Computed values

At the r²SCAN+rVV10 level, dicobalt hexacarbonyl tert-butylacetylene adsorbed on a full inhibitor layer of (dimethylamino)trimethylsilane (bound by SiMe3(NMe2) → SiC5H14N* + ½ H2; 1.9 per nm²), less one molecule per cell, on bare Ru(0001) (1.57 nm² cell) shows a closest approach of the molecule's C to any surface Ru atom of 2.07 Å, an elevation of the precursor's Co above the highest non-hydrogen atom of the undisturbed layer of -2.4 Å and a Bader net charge of the adsorbate of -2.90 e. According to transition-state theory on optB88-vdW//r²SCAN+rVV10, the reaction Ru(EtCp)2 → C14H17Ru* + H* (by C-H scission; Ru(EtCp)2 = bis(ethylcyclopentadienyl)ruthenium) at a full inhibitor layer of butyltrihydroxysilane (bound by Si(nBu)(OH)3 → SiC4H11O3* + ½ H2; 5.4 per nm²) on pristine Cu(111) (1.48 nm² periodic slab, gas held at 10 Pa) (remark: not checked against measurements; a surface atom is drawn up, over an unknown barrier; from a constrained structure, not a true saddle; the reference layer relaxed to a lower form; with estimated vibrations) has an activation energy for reaction out of the adsorbed state from the Arrhenius equation at 250 °C of 3.49 eV, a log10(k/s⁻¹) from the adsorbed state at 250 °C of -19.8 and a log10 of the reaction probability per surface collision at 250 °C of -32.4. According to rev-vdW-DF2//r²SCAN+rVV10, the reaction Si3H8 → SiH2(SiH3)* + SiH3* on amorphous HfO2 surface with an OH density of 6.7 nm⁻² (1.19 nm² surface unit cell) (remark: r2SCAN+rVV10 missed its lab check on barriers; a higher saddle may lie on the way; a lower path may exist; one patch of a glass that a learned potential made; other bonds change too) has an activation barrier from the adsorbed state of 1.09 eV and a transition-state energy referenced to the reactants at infinite separation of 0.45 eV. According to transition-state theory on optB88-vdW//r²SCAN+rVV10, bis(ethylcyclopentadienyl)ruthenium adsorbed on a full inhibitor layer of iodoethane (bound by EtI → C2H5* + I*; 1.7 per nm²) on bare (100) face of TiN (1.78 nm² periodic slab, gas held at 10 Pa) (remark: not checked against measurements; with estimated vibrations) has a log10(θ) at adsorption-desorption equilibrium for the intact molecule, 250 °C, reactions ignored of 0.0. At the optB88-vdW//r²SCAN+rVV10 level, the reaction MoCl5 → MoCl5* (between the inhibitors) at a full inhibitor layer of butanal (bound by butanal → C4H7O* + ½ H2; 6.1 per nm²), less one molecule per cell, on bare Co(0001) (1.47 nm² cell) (remark: not checked against measurements; the inhibitors move aside, over an unknown barrier; the reference layer relaxed to a lower form) shows a reaction energy from the separated reactants to the adsorbed products of -1.22 eV. According to rev-vdW-DF2//r²SCAN+rVV10, MoO2Cl2 adsorbed on a full inhibitor layer of pyridine (bound by pyridine → C5H4N* + H*; 2.0 per nm²) on a-MoO3 with 4.1 OH/nm² (Mo native oxide model) (1.46 nm² surface unit cell) (remark: not checked against measurements; a structure isn't fully relaxed; its electronic state is in doubt; one patch of a glass that a learned potential made) has an E_ads of the molecule (negative = bound) of -1.61 eV. At the transition-state theory on r²SCAN+rVV10 level, the reaction [C4H9S]* + HfCpCl3 → Cl* + [C4H9S]Hf(C5H5)Cl2 (HfCpCl3 = trichloro(cyclopentadienyl)hafnium) at a full inhibitor layer of butanethiol (bound by BuSH → C4H9S* + ½ H2; 6.1 per nm²), less one molecule per cell, on pristine W(110) (1.48 nm² periodic slab, gas held at 10 Pa) (remark: not checked against measurements; from a constrained structure, not a true saddle; the reference layer relaxed to a lower form; with estimated vibrations) shows a log10 of the frequency factor for reaction of the adsorbed molecule in s⁻¹ at 250 °C of 12.2 and a log10(k/s⁻¹) from the adsorbed state at 250 °C of -3.9. At the optB88-vdW//r²SCAN+rVV10 level, the reaction O-[C3H9Si]* + Si(NCO)4 → O-Si(NCO)3* + [C3H9Si]NCO at a full inhibitor layer of (dimethylamino)trimethylsilane (bound by SiMe3(NMe2) + H* → SiC3H9* + C2H7N; 2.8 per nm²) on amorphous SiO2 with 4.1 OH per nm² (1.45 nm² cell) (remark: not checked against measurements; one patch of a glass that a learned potential made; the slab has a lower form) shows a reaction energy from the separated reactants to the adsorbed products of -0.88 eV. According to optB88-vdW//r²SCAN+rVV10, tris(methylcyclopentadienyl)yttrium adsorbed on amorphous Si3N4 with 4.3×10¹⁴ cm⁻² NH2 and 4.3×10¹⁴ cm⁻² NH (1.16 nm² surface unit cell) (remark: not checked against measurements; one patch of a glass that a learned potential made; the reference surface relaxed to a lower form; the slab has a lower form) has an E_ads of the molecule (negative = bound) of -1.72 eV. At the rev-vdW-DF2//r²SCAN+rVV10 level, the reaction MoO2Cl2 → MoO2Cl2* (between the inhibitors) at a full inhibitor layer of butanethiol (bound by BuSH → C4H9S* + ½ H2; 6.5 per nm²), less one molecule per cell, on bare (110) face of NiAl (0.92 nm² surface unit cell) (remark: not checked against measurements; the adsorbed precursor is ionized, so this holds only at about one per cell; the reference layer relaxed to a lower form; the top may be a constrained point on the way into the layer) shows an activation barrier from the adsorbed state of 0.94 eV. At the r²SCAN+rVV10 level, Mo(CO)6 adsorbed on a full inhibitor layer of diethyl sulfide (bound by Et2S → C2H5S* + C2H5*; 2.6 per nm²) on pristine Mo(110) (1.54 nm² surface unit cell) shows a minimum interatomic distance between C of the adsorbed molecule and H of the inhibitor layer of 2.74 Å, an elevation of the precursor's Mo above the highest non-hydrogen atom of the undisturbed layer of 2.3 Å and a Bader net charge of the adsorbate of -0.12 e. At the transition-state theory on r²SCAN+rVV10 level, H2 adsorbed on non-crystalline Al2O3 (OH coverage 7.2 nm⁻²) carrying the Ru(chd)(CO)2* fragment of Ru(chd)(CO)3 → Ru(chd)(CO)2* + CO (1.11 nm² surface unit cell) (remark: not checked against measurements; one patch of a glass that a learned potential made; the slab has a lower form) shows a molecular desorption activation energy from the local Arrhenius slope at 250 °C of 0.02 eV, a log10(ν_des / s⁻¹) for desorption of the intact molecule at 250 °C of 13.2, a log10 of the rate coefficient for molecular desorption in s⁻¹ at 250 °C of 13.0, a log10 of the rate coefficient for molecular desorption in s⁻¹ at 350 °C of 13.0 and a log10 of the rate coefficient for molecular desorption in s⁻¹ at 450 °C of 13.0. At the transition-state theory on r²SCAN+rVV10 (no better than guessing on published processes) level, the initial uptake of (cyclopentadienyl)tris(dimethylamido)hafnium with no inhibitor on bare Cu(111) versus β-Si3N4(0001) with 6.0 Cl and 6.0 NH per nm² (precursor supplied at 10 Pa) (remark: this method missed its lab check on sticking probabilities; first steps on ideal surfaces, not a film's selectivity; the limits are for a further step that takes 1 s or no time; this approach missed its lab check on selectivity; uptake on Cu(111) may be too high; uptake on chlorinated Si3N4 may be too high) shows a lower limit of log10 of the uptake rate on Cu(111) over that on chlorinated Si3N4 (150 °C) of 36.9, a lower limit of log10 of the uptake rate on Cu(111) over that on chlorinated Si3N4 (250 °C) of 31.7, a lower limit of log10 of the uptake rate on Cu(111) over that on chlorinated Si3N4 (350 °C) of 27.6, a upper limit of log10 of the uptake rate on Cu(111) over that on chlorinated Si3N4 (150 °C) of 44.3, a upper limit of log10 of the uptake rate on Cu(111) over that on chlorinated Si3N4 (250 °C) of 37.6 and a upper limit of log10 of the uptake rate on Cu(111) over that on chlorinated Si3N4 (350 °C) of 32.6. According to transition-state theory on r²SCAN+rVV10, HfCl4 adsorbed on a full inhibitor layer of butylphosphonic acid (bound by BuPO3H2 → PC4H10O3* + H*; 2.8 per nm²) on Co native oxide surface model: wurtzite CoO(0001), 5.7 OH/nm², all bridging (1.40 nm² periodic slab, gas held at 10 Pa) (remark: not checked against measurements; it binds more strongly between the inhibitors; with estimated vibrations) has a log10(θ) at adsorption-desorption equilibrium for the intact molecule, 250 °C, reactions ignored of -0.2. At the transition-state theory on HSE06-D3(BJ)//r²SCAN+rVV10 level, the reaction O-H* + Ru(EtCp)(dmpd) → O-Ru(dmpd)* + EtCpH (Ru(EtCp)(dmpd) = (2,4-dimethylpentadienyl)(ethylcyclopentadienyl)ruthenium) on amorphous WO3 surface bearing 4.1 OH groups per square nanometer, a model of the native oxide on W metal (1.46 nm² periodic slab, gas held at 10 Pa) (remark: r2SCAN+rVV10 missed its lab check on sticking probabilities; one patch of a glass that a learned potential made) shows a log10(k/s⁻¹) from the adsorbed state at 250 °C of 4.8. At the transition-state theory on r²SCAN+rVV10 level, H2 adsorbed on Si(100)-(2×1), with one H on each dimer atom, carrying the product of Mo(cht)(CO)3 → Mo(cht)(CO)2* + CO (1.18 nm² periodic slab, gas held at 10 Pa) (remark: not checked against measurements) shows a log10(θ) at adsorption-desorption equilibrium for the intact molecule, 250 °C, reactions ignored of -7.3. At the transition-state theory on optB88-vdW//r²SCAN+rVV10 level, bis(ethylcyclopentadienyl)ruthenium adsorbed on a full inhibitor layer of aniline (bound by aniline + OH* → C6H6N* + H2O; 4.3 per nm²) on amorphous InGaZnO4 with 6.9 OH per nm² (1.16 nm² cell) (remark: not checked against measurements; one patch of a glass that a learned potential made; the slab has a lower form; with estimated vibrations) shows a molecular desorption activation energy from the local Arrhenius slope at 250 °C of 0.90 eV, a log10 of the rate coefficient for molecular desorption in s⁻¹ at 150 °C of 7.4, a log10 of the rate coefficient for molecular desorption in s⁻¹ at 250 °C of 9.5 and a log10 of the rate coefficient for molecular desorption in s⁻¹ at 350 °C of 10.9. At the transition-state theory on rev-vdW-DF2//r²SCAN+rVV10 level, the reaction O-H* + HfCl4 → O-HfCl3* + HCl at a full inhibitor layer of aniline (bound by aniline + OH* → C6H6N* + H2O; 4.9 per nm²), less one molecule per cell, on (0001)-oriented wurtzite ZnO with a hydroxyl-terminated surface carrying 5.6 bridged OH groups/nm² (1.44 nm² periodic slab, gas held at 10 Pa) (remark: not checked against measurements; from a constrained structure, not a true saddle; other bonds change too; the polar slab has an unscreened field; the reference layer relaxed to a lower form; the true top may be higher; with estimated vibrations) shows a log10(net TOF / s⁻¹) at 150 °C, without competing reactions of -13.5, a log10(net TOF / s⁻¹) at 250 °C, without competing reactions of -11.1 and a log10(net TOF / s⁻¹) at 350 °C, without competing reactions of -9.5.